First-principles data

Compound & Symmetry & System & Theory & Remark & Result \\
\hline
Mn₄AuC₂As & P6̄m2, no. 187 & - & DFT (PBEsol) & - & bulk modulus 204 GPa \\
HfNi₃Zn₂ & P3̄m1, no. 164 & substitutional Cd on the Zn site (next to 3 Hf, 8 Ni and 3 Zn), 1 in 12 & PET-OMat-S (machine-learned potential) & - & substitution energy 0.7 eV \\
AsP3 & Cm & sheet, 4 layers & r2SCAN+rVV10 & doubtful & electron affinity 5.2 eV \\
HfNb₂Mo₈(100) & C2/m, no. 12 & 7.8 Å film & HSE06 hybrid DFT & doubtful: it includes the strain energy of another functional's geometry & surface energy 3.4 J/m² \\
Sr₂PdCu₄Sb₃ & C222, no. 21 & substitutional Ga on the Sb site (4-fold site), 1 in 9 & r2SCAN+SOC & - & density of states within about 0.4 eV of the Fermi level 0.288 states/eV per atom \\
Ta4CoIr5Al6 & I-42m & - & SOGGA & - & magnetic moment 0.1 μB per atom \\
RhCuAl₂ & Cmme, no. 67 & - & HSE06 hybrid DFT & - & theoretical band gap 0.0 eV \\
Mg3CdCu6Ga2 & P3m1 & - & SevenNet-l3i5 (machine-learned potential) & - & transverse speed of sound in a polycrystal 2.011 km/s; elastic Debye temperature 273.6 K \\
MgCuInTe₃(010) & Cm, no. 8 & 8.9 Å film & DFT-LDA & - & electron affinity 4.1 eV \\
Cd₅HgSe₃Te₃ & P3m1, no. 156 & substitutional S on the Se site (site 1 of 3), 1 in 9 & r2SCAN meta-GGA & - & lattice constant a 4.486 Å; lattice constant c 21.99 Å; mean distance from the doped site to its 4 nearest neighbours 2.605 Å; change in volume per atom -0.668 % \\
Hf₈Ni₄As₃P & Cm, no. 8 & - & HSE06 hybrid DFT & - & density of states within about 0.4 eV of the Fermi level 0.424 states/eV per atom; energy of mixing from Hf2NiP and Hf2NiAs in the P21/m structure 1.939 meV/atom \\
Ti₄AuInC₂(112̄0) & P6̄m2, no. 187 & 4.6 Å film & HSE06 hybrid DFT & doubtful: it includes the strain energy of another functional's geometry & surface energy 2.2 J/m² \\
HgGeSe & P3m1, no. 156 & substitutional Zn on the Hg site, 1 in 9 & DFT (PBEsol) & - & substitution energy 0.2 eV \\
Ca₃ScCoO₆ & R3̄c, no. 167 & substitutional Zn on the Co site, 1 in 4 & PBE0 & - & theoretical gap between filled and empty levels 2.459 eV; net spin moment of the cell 1 μB; largest spin moment on one atom 1.025 μB \\
LaScPd₂Ga₂(101̄0) & P3̄m1, no. 164 & 3.8 Å film & mBEEF & doubtful: it includes the strain energy of another functional's geometry & surface energy 1.5 J/m² \\
Sr6Pt2Au & P-31m & - & PET-MAD-S 1.6 (machine-learned potential) & - & elastic constant C44 13.96 GPa; Poisson's ratio (Hill average) 0.301; longitudinal speed of sound in a polycrystal 2.896 km/s; transverse speed of sound in a polycrystal 1.545 km/s; elastic Debye temperature 151.3 K \\